Calculated properties

rev-vdW-DF2 run on clean NiAl(110), ordered monolayer of the thiol C18H38S (R-SH → RS* + ½ H2, R = octadecyl), 4.33 molecules per nm², 1 per cell (remark: this kind of calculation missed its lab check; such tilts were far too large) finished: tilt of the tails from the surface normal = 40 degrees
rev-vdW-DF2 run on clean TiN(100), ordered monolayer of the phosphonic acid C12H24F3O3P (R-PO(OH)2 → RPO3H* + ½ H2, R = 12,12,12-trifluorododecyl), 3.74 molecules per nm², 1 per cell (remark: this kind of calculation missed its lab check; such tilts were far too large) finished: tilt of the tails from the surface normal = 49 degrees
rev-vdW-DF2 run on bare θ-TaN(0001), ending in Ta, ordered monolayer of the thiol C8H18S (R-SH → RS* + ½ H2, R = octyl), 4.48 molecules per nm², 1 per cell (remark: this kind of calculation missed its lab check; such tilts were far too large) finished: tilt of the tails from the surface normal = 42 degrees
rev-vdW-DF2 run on bare Al(111), ordered monolayer of the phosphonic acid C6H7O3P (R-PO(OH)2 → RPO3* + H2, R = phenyl), 3.63 molecules per nm², 1 per cell (remark: this kind of calculation missed its lab check; such tilts were far too large) finished: tilt of the tails from the surface normal = 2 degrees
rev-vdW-DF2 run on clean Ta(110), ordered monolayer of the phosphonic acid C10H6F17O3P (R-PO(OH)2 → RPO3* + H2, R = 1H,1H,2H,2H-perfluorodecyl), 2.61 molecules per nm², 1 per cell (remark: this kind of calculation missed its lab check; such tilts were far too large) finished: tilt of the tails from the surface normal = 51 degrees
rev-vdW-DF2 run on bare W(110), ordered monolayer of the carboxylic acid C7HF5O2 (R-COOH → RCOO* + ½ H2, R = pentafluorophenyl), 2.83 molecules per nm², 1 per cell (remark: this kind of calculation missed its lab check; such tilts were far too large; a carboxylate has bent over, and binds through its carbon too) finished: tilt of the tails from the surface normal = 46 degrees
rev-vdW-DF2 run on bare monoclinic ZrO2(001), ordered monolayer of the sulfonic acid C6H6O3S (R-SO3H → RSO3* + H*, R = phenyl, H* on a surface anion), 3.73 molecules per nm², 1 per cell (remark: this kind of calculation missed its lab check; such tilts were far too large; includes a rearrangement of the surface) finished: tilt of the tails from the surface normal = 42 degrees
rev-vdW-DF2 run on bare Co(0001), ordered monolayer of the phosphonic acid C18H39O3P (R-PO(OH)2 → RPO3H* + ½ H2, R = octadecyl), 4.76 molecules per nm², 1 per cell (remark: this kind of calculation missed its lab check; such tilts were far too large) finished: tilt of the tails from the surface normal = 32 degrees
rev-vdW-DF2 run on bare AlN(10-10), ordered monolayer of the phosphonic acid C11H25O4P (R-PO(OH)2 → RPO3H* + H*, R = 11-hydroxyundecyl, H* on a surface anion), 3.24 molecules per nm², 1 per cell (remark: this kind of calculation missed its lab check; such tilts were far too large; protons moved, so the layer isn't quite the equation's product) finished: tilt of the tails from the surface normal = 52 degrees
rev-vdW-DF2 run on 4H-SiC(0001) slab whose top Si atoms each carry one OH, ordered monolayer of the aminosilane C15H35NSi (O-H* + R-SiMe2(NMe2) → O-SiMe2R* + HNMe2, R = undecyl), 2.04 molecules per nm², 1 per cell (remark: this kind of calculation missed its lab check; on the hexagonally stacked one of this polytype's two terraces; such tilts were far too large) finished: tilt of the tails from the surface normal = 64 degrees
rev-vdW-DF2 run on clean RuO₂(110), ordered monolayer of the carboxylic acid C9H18O2 (R-COOH → RCOO* + H*, R = octyl, H* on a surface anion), 2.55 molecules per nm², 1 per cell (remark: this kind of calculation missed its lab check; r2SCAN+rVV10's magnetism here may be an artefact; such tilts were far too large; without spin, though the layer may be magnetic) finished: tilt of the tails from the surface normal = 65 degrees
rev-vdW-DF2 run on bare Pd(111), ordered monolayer of the phosphonic acid C10H6F17O3P (R-PO(OH)2 → RPO3H* + ½ H2, R = 1H,1H,2H,2H-perfluorodecyl), 3.05 molecules per nm², 1 per cell (remark: this kind of calculation missed its lab check; r2SCAN+rVV10's magnetism here may be an artefact; such tilts were far too large) finished: tilt of the tails from the surface normal = 46 degrees
rev-vdW-DF2 run on clean Mo(110), ordered monolayer of the thiol C7H8S (R-SH → RS* + ½ H2, R = benzyl), 3.58 molecules per nm², 1 per cell (remark: this kind of calculation missed its lab check; such tilts were far too large) finished: tilt of the tails from the surface normal = 63 degrees
rev-vdW-DF2 run on α-quartz SiO2(10-10) with 7.6 vicinal silanols per nm², ordered monolayer of the silanetriol C8H20O3Si (O-H* + R-Si(OH)3 → O-Si(OH)2R* + H2O, R = octyl), 3.82 molecules per nm², 1 per cell (remark: this kind of calculation missed its lab check; such tilts were far too large; the silanes aren't cross-linked) finished: tilt of the tails from the surface normal = 48 degrees
rev-vdW-DF2 run on bare Re(0001), ordered monolayer of the carboxylic acid C5H10O2 (R-COOH → RCOO* + ½ H2, R = butyl), 5.08 molecules per nm², 1 per cell (remark: this kind of calculation missed its lab check; such tilts were far too large) finished: tilt of the tails from the surface normal = 33 degrees
rev-vdW-DF2 run on bare Pt(111), ordered monolayer of the thiol C10H5F17S (R-SH → RS* + ½ H2, R = 1H,1H,2H,2H-perfluorodecyl), 2.5 molecules per nm², 1 per cell (remark: this kind of calculation missed its lab check; such tilts were far too large) finished: tilt of the tails from the surface normal = 54 degrees
rev-vdW-DF2 run on clean Au(111), ordered monolayer of the alcohol C10H5F17O (R-OH → RO* + ½ H2, R = 1H,1H,2H,2H-perfluorodecyl), 2.75 molecules per nm², 1 per cell (remark: this kind of calculation missed its lab check; such tilts were far too large; without the herringbone reconstruction) finished: tilt of the tails from the surface normal = 48 degrees
rev-vdW-DF2 run on bare Rh(111), ordered monolayer of the phosphonic acid C11H25O3P (R-PO(OH)2 → RPO3H* + ½ H2, R = undecyl), 3.22 molecules per nm², 1 per cell (remark: this kind of calculation missed its lab check; such tilts were far too large) finished: tilt of the tails from the surface normal = 53 degrees
rev-vdW-DF2 run on bare GaN(10-10), ordered monolayer of the phosphonic acid C12H24F3O3P (R-PO(OH)2 → RPO3H* + H*, R = 12,12,12-trifluorododecyl, H* on a surface anion), 3.04 molecules per nm², 1 per cell (remark: this kind of calculation missed its lab check; such tilts were far too large; protons moved, so the layer isn't quite the equation's product) finished: tilt of the tails from the surface normal = 54 degrees
rev-vdW-DF2 run on bare rutile GeO2(110), ordered monolayer of the alcohol C4H10O (R-OH → RO* + H*, R = butyl, H* on a surface anion), 2.8 molecules per nm², 1 per cell (remark: this kind of calculation missed its lab check; sensitive to the slab's thickness; such tilts were far too large) finished: tilt of the tails from the surface normal = 67 degrees
rev-vdW-DF2 run on clean α-Al₂O₃(1-102) surface, ordered monolayer of the sulfonic acid C8H18O3S (R-SO3H → RSO3* + H*, R = octyl, H* on a surface anion), 4.11 molecules per nm², 1 per cell (remark: this kind of calculation missed its lab check; such tilts were far too large) finished: tilt of the tails from the surface normal = 41 degrees
rev-vdW-DF2 run on bare Ir(111), ordered monolayer of the carboxylic acid C12H22O2 (R-COOH → RCOO* + ½ H2, R = undec-10-enyl), 3.93 molecules per nm², 1 per cell (remark: this kind of calculation missed its lab check; such tilts were far too large) finished: tilt of the tails from the surface normal = 46 degrees